crystal	symmetry	system	method	remark	result
delafossite GaAgO2	R-3m	+1.5% shear, axes [11-20] and [0001]	r2SCAN	-	strain-induced change in total energy 0.113 meV per atom; shear stress σ_s 0.203 GPa
rhombohedral GeTe	-	-1.6% (10-10) biaxial strain	mBEEF	-	strain-induced change in total energy 3.583 meV per atom; mean biaxial stress (tension positive) -1.286 GPa
Pt3Mo	Pmmn	+1.6% (100) biaxial strain	PET-OMat-S (machine-learned potential)	-	strain-induced change in total energy 10.29 meV per atom; mean biaxial stress (tension positive) 6.414 GPa
3R-In2ZnS4	-	+1.5% biaxial strain in (0001), no Poisson relaxation	r2SCAN+D3(BJ)	-	strain-induced change in total energy 4.901 meV per atom; mean biaxial stress (tension positive) 2.242 GPa
CaO2	Pna21	-1% (001) biaxial strain	PET-OMat-S+D3(BJ) (machine-learned potential)	-	strain-induced change in total energy 1.327 meV per atom; mean biaxial stress (tension positive) -1.723 GPa
In4GaP3Sb2	R3m	+0.8% biaxial strain in the (11-20) plane	SOGGA	-	strain-induced change in total energy 1.076 meV per atom; mean biaxial stress (tension positive) 0.836 GPa
rhombohedral Sb	R-3m	-0.5% biaxial strain in the (11-20) plane	SevenNet-l3i5 (machine-learned potential)	-	strain-induced change in total energy 0.300 meV per atom; mean biaxial stress (tension positive) -0.303 GPa
Al2GaN3	P3m1	-2% (0001) biaxial strain	PBEsol	-	strain-induced change in total energy 13.80 meV per atom; mean biaxial stress (tension positive) -10.19 GPa
Zn3Cd4S6Se	R3m	-0.5% (0001) biaxial strain	PBEsol	-	strain-induced change in total energy 0.384 meV per atom; mean biaxial stress (tension positive) -0.545 GPa
SrO3	Aea2	+3% shear strain between [100] and [010]	MACE-MPA-0 (machine-learned potential)	doubtful: it relaxed to a cell whose proportions differ from the given one's by over 8%	strain-induced change in total energy 1.175 meV per atom; shear stress σ_s 0.844 GPa
Al3GaN4	R-3m	+1.5% uniaxial deformation along [1-100], cell otherwise fixed	r2SCAN	-	strain-induced change in total energy 3.481 meV per atom; uniaxial stress (+ tensile, − compressive) 8.912 GPa
VScO4	P2/c	under uniaxial strain of -1.6% in the [010] direction	r2SCAN	-	strain-induced change in total energy 1.125 meV per atom; uniaxial stress (+ tensile, − compressive) -2.203 GPa
AlCsSeS	Ama2	under uniaxial strain of +0.5% in the [001] direction	MACE-MPA-0 (machine-learned potential)	-	strain-induced change in total energy 0.027 meV per atom; uniaxial stress (+ tensile, − compressive) 0.053 GPa
hexagonal La2O3	P-3m1	under uniaxial strain of +3% in the [11-20] direction	PET-OMAD-S (machine-learned potential)	doubtful: it relaxed to a cell whose proportions differ from the given one's by over 8%	strain-induced change in total energy 7.820 meV per atom; uniaxial stress (+ tensile, − compressive) 3.080 GPa
Fe2BiSbO8	Immm	+2.4% uniaxial strain along [100], other dimensions held	SevenNet-0 (machine-learned potential)	-	strain-induced change in total energy 6.549 meV per atom; uniaxial stress (+ tensile, − compressive) 7.049 GPa
Cu2LuLaO2Se2	P4mm	+1% (100) biaxial strain	MACE-MPA-0 (machine-learned potential)	-	strain-induced change in total energy 1.382 meV per atom; mean biaxial stress (tension positive) 1.258 GPa
Zn3Mg2S5	R3m	+3.38% shear, axes [1-100] and [11-20]	PBEsol	-	strain-induced change in total energy 1.948 meV per atom; shear stress σ_s 0.900 GPa
rhombohedral NbKO3	-	+2% (0001) biaxial strain	PBEsol	-	strain-induced change in total energy 8.683 meV per atom; mean biaxial stress (tension positive) 5.163 GPa
Ga3InAs4	Pmm2	+1% (010) biaxial strain	PBEsol	-	strain-induced change in total energy 1.936 meV per atom; mean biaxial stress (tension positive) 1.211 GPa
diamond (C)	-	+1.5% shear, axes [110] and [001]	LCBOP (force field)	-	strain-induced change in total energy 2.332 meV per atom; shear stress σ_s 8.976 GPa
In4S2Te3Se	P1	+2% (010) biaxial strain	PBEsol	-	strain-induced change in total energy 2.615 meV per atom; mean biaxial stress (tension positive) 0.644 GPa
Sn2CdPbSe4	C2/m	-1.5% (010) biaxial strain	PBEsol	-	strain-induced change in total energy 3.463 meV per atom; mean biaxial stress (tension positive) -1.456 GPa
HfO2	P42/nmc	-1.5% biaxial strain in the (110) plane	r2SCAN	-	strain-induced change in total energy 7.839 meV per atom; mean biaxial stress (tension positive) -7.455 GPa
AuK2Cs3Sb2	R-3m	-1.2% (0001) biaxial strain	PET-OMAD-S (machine-learned potential)	-	strain-induced change in total energy 1.468 meV per atom; mean biaxial stress (tension positive) -0.511 GPa
bcc Li	-	under uniaxial strain of -2.4% in the [001] direction	MEAM (force field)	-	strain-induced change in total energy 1.232 meV per atom; uniaxial stress (+ tensile, − compressive) -0.119 GPa
SiP	R3m	+3% uniaxial deformation along [1-100], cell otherwise fixed	SevenNet-l3i5+D3(BJ) (machine-learned potential)	-	strain-induced change in total energy 8.261 meV per atom; uniaxial stress (+ tensile, − compressive) 4.388 GPa
CdHg2Zn2Se5	R3m	+1.2% biaxial strain in the (0001) plane	PET-OMAD-S (machine-learned potential)	-	strain-induced change in total energy 2.068 meV per atom; mean biaxial stress (tension positive) 1.044 GPa
Zn2HgCdS4	P-42m	+1.8% shear, axes [110] and [001]	r2SCAN	-	strain-induced change in total energy 0.735 meV per atom; shear stress σ_s 0.583 GPa
MgMoN2	P63/mmc	+3% biaxial strain in the (10-10) plane	PET-OMAD-S (machine-learned potential)	-	strain-induced change in total energy 28.34 meV per atom; mean biaxial stress (tension positive) 14.98 GPa
10H-ZnS	P63mc	-2.4% (0001) biaxial strain	Stillinger-Weber (force field)	-	strain-induced change in total energy 10.07 meV per atom; mean biaxial stress (tension positive) -4.049 GPa
AlBP2	P-4m2	-0.5% (001) biaxial strain	PBEsol	-	strain-induced change in total energy 0.543 meV per atom; mean biaxial stress (tension positive) -1.070 GPa
BiSrAsO6	P312	+2.4% (0001) biaxial strain	BLYP	-	strain-induced change in total energy 11.98 meV per atom; mean biaxial stress (tension positive) 5.216 GPa